NbSe<sub>2</sub>, neutral Se vacancy in a sheet, under +2.4% of biaxial strain in its plane, 36-atom cell | DFT-PBEsol (remark: doubtful) | density of states within about 0.4 eV of the Fermi energy: 0.552 states/eV per atom
GaAlO<sub>3</sub> in R3c, No. 161 | DFT (r2SCAN) (remark: doubtful: it includes the strain energy of another functional's geometry) | formation energy from the elements: -2.7 eV atom⁻¹